First-principles data

[r2SCAN + SOC] Mn7FeO10Cl3 (space group Fm-3m): orbital magnetic moment of iron with spins along the a axis = 0.015 μB